Computed values

| Formula | Case | Theory | Remark | Result |
|---|---|---|---|---|
| aqueous cleavage of the Si-O bond of SiF3-OSO2OH (a cluster model of SiO2 in sulfuric acid) by HF with H3O⁺ | 3 more waters included explicitly, 1 mol dm⁻³ etchant with its components already associated, proceeds associatively | LC-ωPBE-D3(BJ)/SMD//B3LYP-D4 | this method missed its lab check; in ωB97M-V/SMD it lies below a neighboring minimum, so is no barrier from that side | relative free energy of TS2 at 25 °C (Si-O cleavage, separated reactants taken as zero) -22.8 kJ mol⁻¹ |
| hydrolytic cleavage of the silicon–oxygen bond of the SiO2 model compound Si(OSiH3)F2-OSiH3 facilitated by aqueous H3PO4 | 3 extra explicit H2O, [etchant] = 1 M, associative pathway | r2SCAN-D4/SMD//B3LYP-D4 | this method missed its lab check; in ωB97M-V/SMD it lies below a neighboring minimum, so is no barrier from that side | G_rel of the 2nd TS (H transfer, 25 °C, reference: reactants at infinite separation) 31.8 kJ mol⁻¹; Gibbs free energy of TS3 (H transfer) relative to the separated reactants at 25 °C 34.2 kJ mol⁻¹; ΔG‡ of TS4 (Si–O bond scission) measured from the separated reactants at 25 °C 50.3 kJ mol⁻¹ |
| acid hydrolysis of the Si–N bond in the silicon nitride cluster model Si(OH)3-NH2 by H3O⁺ in aqueous solution | 3 extra explicit H2O, [etchant] = 1 M, associative pathway | ωB97M-V/SMD//B3LYP-D4 | this method missed its lab check; in ωB97M-V/SMD it lies below a neighboring minimum, so is no barrier from that side | G_rel of the 2nd TS (H transfer, 25 °C, reference: reactants at infinite separation) -3.0 kJ mol⁻¹ |
| hydrolysis of the Ge–F bond in [GeF4–F]⁻ by H2O in aqueous solution | neat H₂O, associative path, 3 added explicit H₂O | ωB97M-V/C-PCM//B3LYP-D4 | this method missed its lab check; in ωB97M-V/SMD it lies below a neighboring minimum, so is no barrier from that side | G_rel of the 2nd TS (H transfer, 25 °C, reference: reactants at infinite separation) -10.0 kJ mol⁻¹ |
| aqueous hydrolysis of the Si-N bond of Si(NHSiH3)3-NH2 (Si3N4 cluster model) assisted by F⁻ | 3 extra explicit H2O, [etchant] = 1 M, associative pathway | PBE0-D3(BJ)/SMD//B3LYP-D4 | this method missed its lab check; in ωB97M-V/SMD it lies below a neighboring minimum, so is no barrier from that side | relative free energy of TS2 at 25 °C (Si-N cleavage, separated reactants taken as zero) 15.1 kJ mol⁻¹ |
| Ge–O bond cleavage in Ge(OH)2F-OGe(OH)3 (a cluster model of GeO2) by HF in aqueous solution | 3 extra explicit H2O, [etchant] = 1 M, associative pathway | ωB97M-V/C-PCM//B3LYP-D4 | this method missed its lab check; in ωB97M-V/SMD it lies below a neighboring minimum, so is no barrier from that side | G_rel of the 2nd TS (H transfer, 25 °C, reference: reactants at infinite separation) 0.6 kJ mol⁻¹; ΔG_TS4 relative to the sum of the isolated reactants (H transfer, T = 25 °C) 9.0 kJ mol⁻¹; Gibbs free energy of TS5 (H transfer) relative to the separated reactants at 25 °C 11.7 kJ mol⁻¹ |
| breaking of the germanium-germanium bond in GeH(GeH3)(OH)-GeH3 (a molecular model of germanium) by liquid water | +3 explicit H2O, pure H2O, direct, no adduct | ωB97M-V/C-PCM//B3LYP-D4 | this method missed its lab check; in ωB97M-V/SMD it lies below a neighboring minimum, so is no barrier from that side | G_rel of the 2nd TS (H transfer, 25 °C, reference: reactants at infinite separation) 130.8 kJ mol⁻¹ |
| aqueous reaction between HF and SiH3-Br that breaks the Si–Br bond | 3 extra explicit H2O, [etchant] = 1 M, associative pathway | PBE0-D3(BJ)/SMD//B3LYP-D4 | this method missed its lab check; no saddle was found, so a constrained structure stands in for it | relative free energy of TS2 at 25 °C (Si-Br cleavage, separated reactants taken as zero) 22.9 kJ mol⁻¹ |
| breaking of the silicon–oxygen bond of SiF3–OB(OH)2, a molecular model of borosilicate glass, by solvent water | neat H₂O, associative path, 3 added explicit H₂O | LC-ωPBE-D3(BJ)/SMD//B3LYP-D4 | this method missed its lab check; in ωB97M-V/SMD it lies below a neighboring minimum, so is no barrier from that side | G_rel of the 2nd TS (H transfer, 25 °C, reference: reactants at infinite separation) 0.6 kJ mol⁻¹; ΔG‡ of TS4 (Si–O bond scission) measured from the separated reactants at 25 °C 17.8 kJ mol⁻¹ |
| Si–O bond cleavage in Si(OH)3-OSi(OSiH3)3 (a cluster model of SiO2) by HF in aqueous solution | 3 extra explicit H2O, [etchant] = 1 M, associative pathway | r2SCAN-D4/SMD//B3LYP-D4 | this method missed its lab check; in ωB97M-V/SMD it lies below a neighboring minimum, so is no barrier from that side | G_rel of the 2nd TS (H transfer, 25 °C, reference: reactants at infinite separation) 14.5 kJ mol⁻¹ |
| aqueous cleavage of the Si-Si bond of Si(OSiH3)(SiH3)2-SiH3 (a cluster model of silicon under its native oxide) by F⁻ | 3 extra explicit H2O, [etchant] = 1 M, associative pathway | PBE0-D3(BJ)/SMD//B3LYP-D4 | this method missed its lab check; no saddle was found, so a constrained structure stands in for it | Gibbs free energy of TS2 (Si–Si bond cleavage) relative to the separated reactants at 25 °C 81.5 kJ mol⁻¹ |
| water attack facilitated by H3PO4(aq) on the SiN_x model cluster Si(NH2)2F-N(SiH3)2 with rupture of the Si–N bond | 3 extra explicit H2O, [etchant] = 1 M, associative pathway | r2SCAN-D4/SMD//B3LYP-D4 | this method missed its lab check; in ωB97M-V/SMD it lies below a neighboring minimum, so is no barrier from that side | G_rel of the 2nd TS (H transfer, 25 °C, reference: reactants at infinite separation) -9.1 kJ mol⁻¹; Gibbs free energy of TS5 (H transfer) relative to the separated reactants at 25 °C -62.9 kJ mol⁻¹ |
| Si–O scission (cluster: Si(CH3)2(OH)-OSiH3, model for: low-k OSG, etchant: HF, solvent: water) | 3 extra explicit H2O, [etchant] = 1 M, associative pathway | r2SCAN-D4/SMD//B3LYP-D4 | this method missed its lab check; in ωB97M-V/SMD it lies below a neighboring minimum, so is no barrier from that side | G_rel of the 2nd TS (H transfer, 25 °C, reference: reactants at infinite separation) 66.3 kJ mol⁻¹; ΔG‡ for Si-O cleavage with H transfer via TS3 measured from the separated reactants at 25 °C 65.7 kJ mol⁻¹ |
| acid-mediated (H3O⁺) hydrolytic scission of the Si–O bond in aqueous Si(OH)3-OZr(OH)3 (a molecular model of zirconium silicate) | 3 extra explicit H2O, [etchant] = 1 M, associative pathway | PBE0-D3(BJ)/SMD//B3LYP-D4 | this method missed its lab check; in ωB97M-V/SMD it lies below a neighboring minimum, so is no barrier from that side; includes the metal's uptake of water; the metal may hold too few waters; forms with a further bridge, which can be much lower, were left out | G_rel of the 2nd TS (H transfer, 25 °C, reference: reactants at infinite separation) 19.9 kJ mol⁻¹ |
| oxidative attack of Br2 on the Ga–Sb bond of the GaCl2(H2O)–SbH2 cluster model of GaSb in water | stepwise oxidation mechanism, 3 additional explicit waters, etchant concentration 1 mol/L | LC-ωPBE-D3(BJ)/SMD//B3LYP-D4 | this method missed its lab check; no saddle was found, so a constrained structure stands in for it; includes the metal's uptake of water; the metal may hold too few waters | ΔG of TS2 vs. separated reactants (Sb–Br formation, 25 °C) -170.4 kJ mol⁻¹ |
| aqueous cleavage of the Si-O bond of Si(OH)-O at a corner of the cube Si8O12, whose other corners bear H (a cluster model of SiO2) by HF with H3O⁺ | 3 more waters included explicitly, 1 mol dm⁻³ etchant with its components already associated, proceeds associatively | LC-ωPBE-D3(BJ)/SMD//B3LYP-D4 | this method missed its lab check; in ωB97M-V/SMD it lies below a neighboring minimum, so is no barrier from that side | G_rel of the 2nd TS (H transfer, 25 °C, reference: reactants at infinite separation) 40.9 kJ mol⁻¹ |
| hydrolytic Si–N scission by liquid H2O in a Si(OH)2F-NHSiH3 cluster representing silicon nitride | neat H₂O, associative path, 3 added explicit H₂O | r2SCAN-D4/SMD//B3LYP-D4 | this method missed its lab check; in ωB97M-V/SMD it lies below a neighboring minimum, so is no barrier from that side | G_rel of the 2nd TS (H transfer, 25 °C, reference: reactants at infinite separation) 31.0 kJ mol⁻¹ |
| attack of aqueous HF2⁻ on the SiGe cluster model SiH(GeH3)2-SiH3 with cleavage of the Si–Si bond | 3 extra explicit H2O, [etchant] = 1 M, associative pathway | ωB97M-V/SMD//B3LYP-D4 | this method missed its lab check; no saddle was found, so a constrained structure stands in for it | Gibbs free energy of TS2 (Si–Si bond cleavage) relative to the separated reactants at 25 °C 112.4 kJ mol⁻¹ |
| water attack facilitated by HF(aq) on the SiN_x model cluster Si(NHSiH3)2(OH)-NHSiH3 with rupture of the Si–N bond | 3 extra explicit H2O, [etchant] = 1 M, associative pathway | ωB97M-V/SMD//B3LYP-D4 | this method missed its lab check; in ωB97M-V/SMD it lies below a neighboring minimum, so is no barrier from that side | ΔG‡ of the second TS (Si–N scission with H transfer, 25 °C) measured from the separated reactants 41.2 kJ mol⁻¹ |
| the aqueous cleavage of the B-O bond of B(OH)2-OSi(OH)3 (a cluster model of borosilicate glass) by HCl | 3 further explicit waters, etchant at 1 mol/L, its parts already together, associative path | PBE0-D3(BJ)/SMD//B3LYP-D4 | this method missed its lab check; in ωB97M-V/SMD it lies below a neighboring minimum, so is no barrier from that side | G_rel of the 2nd TS (H transfer, 25 °C, reference: reactants at infinite separation) 78.0 kJ mol⁻¹ |
| the aqueous cleavage of the Ge-Si bond of GeH(GeH3)2-SiH3 (a cluster model of SiGe) by water | 3 further explicit waters, in pure water, direct path with no adduct | PBE0-D3(BJ)/SMD//B3LYP-D4 | this method missed its lab check; in ωB97M-V/SMD it lies below a neighboring minimum, so is no barrier from that side | free energy at 25 °C of the second activated complex (2 hydrogen transfers) relative to the sum of the individual reactant free energies 176.3 kJ mol⁻¹ |
| Ge-Si bond oxidation in an aqueous medium with HO2⁻ as the oxidant (SiGe represented by a GeH(SiH3)2-SiH3 cluster) | stepwise oxidation mechanism, 3 additional explicit waters, etchant concentration 1 mol/L | ωB97M-V/SMD//B3LYP-D4 | this method missed its lab check; no saddle was found, so a constrained structure stands in for it | relative free energy of TS2 at 25 °C (Ge-Si cleavage, separated reactants taken as zero) 12.1 kJ mol⁻¹ |
| oxidative attack of Br2 on the Ga–P bond of the Ga(OH)2(H2O)–PH2 cluster model of GaP in water | stepwise oxidation mechanism, 3 additional explicit waters, etchant concentration 1 mol/L | ωB97M-V/SMD//B3LYP-D4 | this method missed its lab check; no saddle was found, so a constrained structure stands in for it; includes the metal's uptake of water; the metal may hold too few waters | ΔG of TS2 vs. separated reactants (P–Br formation, 25 °C) -135.4 kJ mol⁻¹ |
| aqueous cleavage of the Si-Cl bond of Si(OSiH3)3-Cl (a cluster model of SiO2 with leftover Cl) by water (helped by HF) | 3 extra explicit H2O, [etchant] = 1 M, associative pathway | r2SCAN-D4/SMD//B3LYP-D4 | this method missed its lab check; in ωB97M-V/SMD it lies below a neighboring minimum, so is no barrier from that side | ΔG‡ of the second TS (Si–Cl scission with H transfer, 25 °C) measured from the separated reactants 46.0 kJ mol⁻¹ |
| Si–O bond cleavage in Si(OH)2F-OSi(OH)3 (SiO2 cluster model) by HF2⁻ and NH4⁺ in aqueous solution | 3 more waters included explicitly, 1 mol dm⁻³ etchant with its components already associated, proceeds associatively | ωB97M-V/C-PCM//B3LYP-D4 | this method missed its lab check; in ωB97M-V/SMD it lies below a neighboring minimum, so is no barrier from that side | free energy at 25 °C of the second activated complex (2 hydrogen transfers) relative to the sum of the individual reactant free energies 41.9 kJ mol⁻¹ |
| Ge–Si bond cleavage in GeH(SiH3)F-SiH3 (a cluster model of SiGe) by HF2⁻ in aqueous solution | 3 extra explicit H2O, [etchant] = 1 M, associative pathway | ωB97M-V/C-PCM//B3LYP-D4 | this method missed its lab check; no saddle was found, so a constrained structure stands in for it | relative free energy of TS2 at 25 °C (Ge-Si cleavage, separated reactants taken as zero) 144.4 kJ mol⁻¹ |
| Si(SiH3)3-H + NH3 (Si-H cleavage in water, Si cluster model) | with 3 extra water molecules treated explicitly, 1 mol L⁻¹ etchant, direct pathway involving no adduct | ωB97M-V/SMD//B3LYP-D4 | this method missed its lab check; in ωB97M-V/SMD it lies below a neighboring minimum, so is no barrier from that side | G_rel of the 2nd TS (H transfer, 25 °C, reference: reactants at infinite separation) 156.8 kJ mol⁻¹ |
| Y–O bond cleavage in Y(OH)F(H2O)-OY(OH)2(H2O) (a cluster model of Y2O3) by HF in aqueous solution | 3 additional explicit water molecules, 1 M etchant, pathway in which the metal first binds the incoming group | r2SCAN-D4/SMD//B3LYP-D4 | this method missed its lab check; in ωB97M-V/SMD it lies below a neighboring minimum, so is no barrier from that side; includes the metal's uptake of water; the metal may hold too few waters; forms with a further bridge, which can be much lower, were left out | free energy at 25 °C of the second activated complex (2 hydrogen transfers) relative to the sum of the individual reactant free energies -94.3 kJ mol⁻¹ |
| oxidative attack of Br2 on the Ga–As bond of the Ga(OH)2(H2O)–AsH2 cluster model of GaAs in water | stepwise oxidation mechanism, 3 additional explicit waters, etchant concentration 1 mol/L | PBE0-D3(BJ)/SMD//B3LYP-D4 | this method missed its lab check; no saddle was found, so a constrained structure stands in for it; in ωB97M-V/SMD it lies below a neighboring minimum, so is no barrier from that side; includes the metal's uptake of water; the metal may hold too few waters | ΔG of TS2 vs. separated reactants (As–Br formation, 25 °C) -151.8 kJ mol⁻¹ |
| the aqueous cleavage of the B-O bond of B(OH)2-OPO(OH)2 (a cluster model of borophosphosilicate glass) by water (helped by H3PO4) | 3 further explicit waters, etchant at 1 mol/L, associative path | LC-ωPBE-D3(BJ)/SMD//B3LYP-D4 | this method missed its lab check; in ωB97M-V/SMD it lies below a neighboring minimum, so is no barrier from that side | G_rel of the 2nd TS (H transfer, 25 °C, reference: reactants at infinite separation) -7.4 kJ mol⁻¹ |
| the aqueous cleavage of the Zn-O bond of Zn(OH)(H2O)2-OIn(OH)2(H2O) (a cluster model of an oxide of In, Ga, Zn or Sn, such as IGZO or ITO) by oxalic acid | 3 further explicit waters, etchant at 1 mol/L, a path on which the metal first binds the new group | ωB97M-V/SMD//B3LYP-D4 | this method missed its lab check; the vibrations don't confirm a saddle; includes the metal's uptake of water; the metal may hold too few waters; forms with a further bridge, which can be much lower, were left out | ΔG of TS2 vs. separated reactants (Zn–O formation, 25 °C) -68.2 kJ mol⁻¹ |
| aqueous-phase Si–O bond scission in the SiO2 model cluster SiF3-OSi(OH)3 by H2O with the assistance of F⁻ | 3 extra explicit H2O, [etchant] = 1 M, associative pathway | LC-ωPBE-D3(BJ)/SMD//B3LYP-D4 | this method missed its lab check; the vibrations don't confirm a saddle | ΔG‡ of the second TS (Si–O scission with H transfer, 25 °C) measured from the separated reactants 26.2 kJ mol⁻¹ |